formula & case & functional & remark & result \\
\hline
underdense amorphous InGaZnO$_{4}$ of density 4.75 g/cm³ & O atom (neighbours Ga at 1.88 Å (which has 4 O), In at 2.07 Å (5 O), In at 2.12 Å (5 O); 2.76 Å from the defect) at an O vacancy with one H 4.1 Å away (charge +1; as H on metal; the missing O was bonded to 2 Ga and 1 Zn; the metals nearest to the vacant site are Zn at 2.0 Å, Ga at 2.5 Å, Ga at 3.3 Å, In at 3.6 Å and In at 3.7 Å) & r2SCAN & such values missed their lab check; a learned potential made the glass; includes a lasting rearrangement of the glass & ¹⁷O NMR quadrupolar coupling parameter C_Q 5.46 MHz; electric field gradient asymmetry parameter 0.46 \\
non-crystalline In-Zn oxide of metal composition In:Zn = 1:2 & O atom (bonded to 1 In and 3 Zn; 3.60 Å from the defect) at an O vacancy (charge 0; the missing O was bonded to 2 In and 1 Zn; nearest metals Zn at 1.6 Å, In at 1.7 Å, In at 1.8 Å, In at 3.3 Å and Zn at 3.6 Å) & HSE06 on r²SCAN geometries & such values missed their lab check; a learned potential made the glass & ¹⁷O NMR quadrupolar coupling parameter C_Q 2.37 MHz \\
amorphous In-Ga-Zn-O (In:Ga:Zn = 4:1:1) & O atom (bonded to 1 In, 1 Ga and 2 Zn; 2.89 Å from the defect) at an O vacancy with one H 3.2 Å away (charge -1; as H on metal; the missing O was bonded to 2 In, 1 Ga and 1 Zn; the metals nearest to the vacant site are Ga at 1.5 Å, In at 1.9 Å, In at 2.1 Å, Ga at 3.7 Å and In at 3.8 Å) & LAK on r²SCAN geometries & such values missed their lab check; a learned potential made the glass; it may ionize in a larger cell; metals trap two of the electrons, and in HSE06 such forms are almost never as stable as charge +1; includes a lasting rearrangement of the glass & ¹⁷O NMR quadrupolar coupling parameter C_Q -2.53 MHz \\
non-crystalline Ga-Zn oxide of metal composition Ga:Zn = 1:5 & O atom (bonded to 4 Zn at 1.96 to 2.06 Å) (the lower in coupling of 2 such), defect-free, quenched sample 5 & HSE06 on r²SCAN geometries & such values missed their lab check; a learned potential made the glass & ¹⁷O NMR quadrupolar coupling parameter C_Q 2.25 MHz \\
amorphous In-Ga-Zn oxide (In:Ga:Zn = 2:3:1) & O atom (bonded to 1 In and 2 Zn; 3.17 Å from the defect) at an O vacancy (charge 0; the missing O was bonded to 2 In and 2 Ga; nearest metals Ga at 1.7 Å, In at 1.9 Å, Ga at 2.6 Å, In at 2.7 Å and Ga at 3.6 Å) & r2SCAN & such values missed their lab check; a learned potential made the glass & ¹⁷O NMR quadrupolar coupling parameter C_Q -5.28 MHz; electric field gradient asymmetry parameter 0.87 \\
amorphous In-Ga-Zn oxide (In:Ga:Zn = 3:1:1) & O atom (bonded to 2 In, 1 Ga and 1 Zn at 1.93 to 2.34 Å), defect-free, quenched sample 7 & r2SCAN & such values missed their lab check; a learned potential made the glass & ¹⁷O NMR quadrupolar coupling parameter C_Q 2.39 MHz; electric field gradient asymmetry parameter 0.26 \\
non-crystalline In-Zn oxide of metal composition In:Zn = 1:5 & O atom (bonded to 1 In and 3 Zn; 2.54 Å from the defect) at an O vacancy holding one H (charge -1; as H on metal; the missing O was bonded to 1 In and 3 Zn; nearest metals Zn at 1.7 Å, Zn at 1.9 Å, In at 2.1 Å, Zn at 2.6 Å and Zn at 2.9 Å) & HSE06 on r²SCAN geometries & such values missed their lab check; a learned potential made the glass; it may ionize in a larger cell; metals trap two of the electrons, and in HSE06 such forms are almost never as stable as charge +1 & ¹⁷O NMR quadrupolar coupling parameter C_Q 2.45 MHz \\
non-crystalline In-Zn oxide of metal composition In:Zn = 1:1 & O atom (bonded to 4 In; 3.45 Å from the defect) at interstitial H (charge -1; as a hydroxyl; nearest metals Zn at 2.5 Å, Zn at 2.7 Å, In at 2.8 Å, In at 2.8 Å and In at 3.0 Å) & LAK on r²SCAN geometries & such values missed their lab check; a learned potential made the glass; it may ionize in a larger cell; metals trap two of the electrons, and in HSE06 such forms are almost never as stable as charge +1 & ¹⁷O NMR quadrupolar coupling parameter C_Q -1.94 MHz \\
amorphous In-Ga oxide (In:Ga = 1:2) & O atom (bonded to 3 Ga; 3.17 Å from the defect) at an O vacancy (charge +2; the missing O was bonded to 3 Ga; nearest metals Ga at 1.9 Å, Ga at 2.2 Å, Ga at 2.6 Å, In at 2.8 Å and Ga at 3.1 Å) & HSE06 on r²SCAN geometries & such values missed their lab check; a learned potential made the glass; includes a lasting rearrangement of the glass & ¹⁷O NMR quadrupolar coupling parameter C_Q 4.99 MHz \\
amorphous In-Ga oxide (In:Ga = 3:1) & O atom (bonded to 3 In and 1 Ga at 1.89 to 2.25 Å), defect-free, quenched sample 5 & r2SCAN & such values missed their lab check; a learned potential made the glass & ¹⁷O NMR quadrupolar coupling parameter C_Q 1.15 MHz; electric field gradient asymmetry parameter 0.11 \\
amorphous In-Ga-Zn oxide (In:Ga:Zn = 2:1:2) & O atom (bonded to 2 In and 2 Zn at 1.96 to 2.20 Å), defect-free, quenched sample 5 & r2SCAN & such values missed their lab check; a learned potential made the glass & ¹⁷O NMR quadrupolar coupling parameter C_Q -2.33 MHz; electric field gradient asymmetry parameter 0.41 \\
amorphous In-Ga-Zn-O (In:Ga:Zn = 1:3:6) & O atom (bonded to 1 Ga and 2 Zn at 1.78 to 2.31 Å), defect-free, quenched sample 6 & r2SCAN & such values missed their lab check; a learned potential made the glass; the sign means little, as η is near 1 & ¹⁷O NMR quadrupolar coupling parameter C_Q 4.36 MHz; electric field gradient asymmetry parameter 0.96 \\
amorphous In-Ga-Zn-O (In:Ga:Zn = 1:2:1) & O atom (of a hydroxyl; neighbours Ga at 1.89 Å (which has 4 O), Ga at 1.99 Å (5 O); H at 0.980 Å; 0.98 Å from the defect) at interstitial H (charge -1; as a hydroxyl; nearest metals Ga at 2.4 Å, Ga at 2.4 Å, In at 2.8 Å, Ga at 2.9 Å and Ga at 3.0 Å) & HSE06 on r²SCAN geometries & such values missed their lab check; a learned potential made the glass; it may ionize in a larger cell; metals trap two of the electrons, and in HSE06 such forms are almost never as stable as charge +1; includes a lasting rearrangement of the glass & ¹⁷O NMR quadrupolar coupling parameter C_Q 8.31 MHz; electric field gradient asymmetry parameter 0.37 \\
amorphous In-Ga-Zn-O (In:Ga:Zn = 3:1:2) & O atom (bonded to 1 In, 1 Ga and 2 Zn; 2.90 Å from the defect) at an O vacancy holding one H (charge -1; as H on metal; the missing O was bonded to 1 In and 2 Zn; nearest metals Zn at 1.8 Å, In at 1.9 Å, Zn at 1.9 Å, In at 3.1 Å and Ga at 3.5 Å) & r2SCAN & such values missed their lab check; a learned potential made the glass; it may ionize in a larger cell; metals trap two of the electrons, and in HSE06 such forms are almost never as stable as charge +1; the sign means little, as η is near 1 & ¹⁷O NMR quadrupolar coupling parameter C_Q -2.39 MHz; electric field gradient asymmetry parameter 0.93 \\
amorphous In-Ga-Zn oxide (In:Ga:Zn = 1:4:1) & O atom (bonded to 1 In, 1 Ga and 2 Zn at 1.88 to 2.29 Å), defect-free, quenched sample 3 & r2SCAN & such values missed their lab check; a learned potential made the glass & ¹⁷O NMR quadrupolar coupling parameter C_Q 2.63 MHz; electric field gradient asymmetry parameter 0.88 \\
non-crystalline In-Zn oxide of metal composition In:Zn = 5:1 & O atom (bonded to 4 In at 2.14 to 2.26 Å), defect-free, quenched sample 5 & r2SCAN & such values missed their lab check; a learned potential made the glass; the sign means little, as η is near 1 & ¹⁷O NMR quadrupolar coupling parameter C_Q -1.88 MHz; electric field gradient asymmetry parameter 0.98 \\
amorphous In-Ga oxide (In:Ga = 2:1) & O atom (bonded to 2 In and 1 Ga; 2.55 Å from the defect) at an O vacancy holding two H (charge 0; as two H on metals; the missing O was bonded to 1 In and 2 Ga; nearest metals Ga at 1.9 Å, Ga at 2.0 Å, In at 2.5 Å, In at 3.1 Å and In at 3.3 Å) & r2SCAN & such values missed their lab check; a learned potential made the glass & ¹⁷O NMR quadrupolar coupling parameter C_Q 4.69 MHz; electric field gradient asymmetry parameter 0.45 \\
amorphous In-Ga-Zn-O (In:Ga:Zn = 2:1:1) & O atom (bonded to 1 In, 1 Ga and 1 Zn; 4.00 Å from the defect) at an O vacancy with one H 2.6 Å away (charge -1; as H on metal; the missing O was bonded to 2 In and 2 Zn; the metals nearest to the vacant site are Zn at 1.6 Å, In at 1.9 Å, In at 2.1 Å, Zn at 2.5 Å and Zn at 3.5 Å) & HSE06 on r²SCAN geometries & such values missed their lab check; a learned potential made the glass; metals trap two of the electrons, and in HSE06 such forms are almost never as stable as charge +1 & ¹⁷O NMR quadrupolar coupling parameter C_Q 4.47 MHz \\
amorphous In-Ga-Zn-O (In:Ga:Zn = 2:1:3) & O atom (bonded to 1 In and 3 Zn at 1.95 to 2.39 Å), defect-free, quenched sample 3 & r2SCAN & such values missed their lab check; a learned potential made the glass & ¹⁷O NMR quadrupolar coupling parameter C_Q -2.29 MHz; electric field gradient asymmetry parameter 0.61 \\
Ga$_{2}$O$_{3}$ in the amorphous phase & O atom (bonded to 3 Ga; 2.09 Å from the defect) at an O vacancy (charge 0; the missing O was bonded to 4 Ga; nearest metals Ga at 2.0 Å, Ga at 2.1 Å, Ga at 2.3 Å, Ga at 2.3 Å and Ga at 3.1 Å) & HSE06 on r²SCAN geometries & such values missed their lab check; a learned potential made the glass & ¹⁷O NMR quadrupolar coupling parameter C_Q 5.33 MHz \\
amorphous In-Ga-Zn-O (In:Ga:Zn = 10:1:1) & O atom (neighbours In at 2.12 Å (which has 5 O), In at 2.13 Å (6 O), In at 2.22 Å (4 O), In at 2.52 Å (6 O); 3.56 Å from the defect) at an O vacancy holding one H (charge -1; as H on metal; the missing O was bonded to 3 In; nearest metals In at 1.8 Å, In at 2.2 Å, In at 2.2 Å, In at 2.9 Å and In at 3.6 Å) & LAK on r²SCAN geometries & such values missed their lab check; a learned potential made the glass; it may ionize in a larger cell; metals trap two of the electrons, and in HSE06 such forms are almost never as stable as charge +1 & ¹⁷O NMR quadrupolar coupling parameter C_Q 1.71 MHz; electric field gradient asymmetry parameter 0.53 \\
amorphous In-Ga-Zn-O (In:Ga:Zn = 1:1:2) & O atom (neighbours Ga at 1.90 Å (which has 4 O), Ga at 1.90 Å (4 O), Ga at 2.04 Å (4 O); 2.67 Å from the defect) at an O vacancy with one H 3.1 Å away (charge -1; as H on metal; the missing O was bonded to 2 Ga and 1 Zn; the metals nearest to the vacant site are In at 1.8 Å, Zn at 2.1 Å, Ga at 2.7 Å, In at 3.0 Å and Ga at 3.1 Å) & r2SCAN & such values missed their lab check; a learned potential made the glass; it may ionize in a larger cell; metals trap two of the electrons, and in HSE06 such forms are almost never as stable as charge +1 & ¹⁷O NMR quadrupolar coupling parameter C_Q 5.41 MHz; electric field gradient asymmetry parameter 0.40 \\
amorphous In-Ga-Zn-O (In:Ga:Zn = 3:2:1) & O atom (bonded to 2 In and 2 Ga at 1.88 to 2.49 Å), defect-free, quenched sample 3 & HSE06 on r²SCAN geometries & such values missed their lab check; a learned potential made the glass & ¹⁷O NMR quadrupolar coupling parameter C_Q 5.25 MHz \\
non-crystalline In-Ga oxide of metal composition In:Ga = 1:1 & O atom (bonded to 3 Ga; 3.35 Å from the defect) at an O vacancy (charge +2; the missing O was bonded to 4 In; nearest metals In at 2.1 Å, In at 2.2 Å, In at 2.2 Å, In at 2.2 Å and Ga at 3.4 Å) & LAK on r²SCAN geometries & such values missed their lab check; a learned potential made the glass & ¹⁷O NMR quadrupolar coupling parameter C_Q 5.06 MHz \\
non-crystalline Ga-Zn oxide of metal composition Ga:Zn = 5:1 & O atom (bonded to 3 Ga; 3.73 Å from the defect) at interstitial H (charge -1; as a hydroxyl; nearest metals Zn at 2.2 Å, Ga at 2.6 Å, Ga at 2.7 Å, Ga at 2.8 Å and Ga at 2.9 Å) & r2SCAN & such values missed their lab check; a learned potential made the glass; metals trap two of the electrons; includes a lasting rearrangement of the glass & ¹⁷O NMR quadrupolar coupling parameter C_Q 6.10 MHz; electric field gradient asymmetry parameter 0.31 \\
In$_{2}$O$_{3}$ in the amorphous phase & O atom (bonded to 3 In; 3.00 Å from the defect) at an O vacancy holding two H (charge 0; as two H on metals; the missing O was bonded to 4 In; nearest metals In at 2.1 Å, In at 2.2 Å, In at 2.4 Å, In at 2.9 Å and In at 3.9 Å) & LAK on r²SCAN geometries & such values missed their lab check; a learned potential made the glass & ¹⁷O NMR quadrupolar coupling parameter C_Q 3.48 MHz \\
amorphous In-Ga-Zn-O (In:Ga:Zn = 1:1:4) & O atom (bonded to 2 Ga and 2 Zn; to 2 Ga and 1 Zn without the defect; 3.18 Å from the defect) at an O vacancy (charge 0; the missing O was bonded to 4 Zn; nearest metals Zn at 1.6 Å, Zn at 1.7 Å, Zn at 1.8 Å, Zn at 1.8 Å and Ga at 3.5 Å) & HSE06 on r²SCAN geometries & such values missed their lab check; a learned potential made the glass & ¹⁷O NMR quadrupolar coupling parameter C_Q 4.33 MHz \\
amorphous Ga-Zn oxide (Ga:Zn = 1:2) & O atom (bonded to 2 Ga and 1 Zn at 1.82 to 1.90 Å), defect-free, quenched sample 3 & HSE06 on r²SCAN geometries & such values missed their lab check; a learned potential made the glass & ¹⁷O NMR quadrupolar coupling parameter C_Q 4.74 MHz \\
amorphous In-Ga-Zn-O (In:Ga:Zn = 5:1:6) & O atom (bonded to 1 In, 1 Ga and 2 Zn; 2.85 Å from the defect) at an O vacancy (charge 0; the missing O was bonded to 2 In and 2 Zn; nearest metals In at 1.6 Å, In at 1.9 Å, Zn at 2.3 Å, Zn at 2.7 Å and Zn at 2.9 Å) & HSE06 on r²SCAN geometries & such values missed their lab check; a learned potential made the glass & ¹⁷O NMR quadrupolar coupling parameter C_Q -2.05 MHz \\
non-crystalline Ga-Zn oxide of metal composition Ga:Zn = 2:1 & O atom (bonded to 4 Ga at 1.82 to 2.24 Å), defect-free, quenched sample 5 & r2SCAN & such values missed their lab check; a learned potential made the glass & ¹⁷O NMR quadrupolar coupling parameter C_Q 3.16 MHz; electric field gradient asymmetry parameter 0.45 \\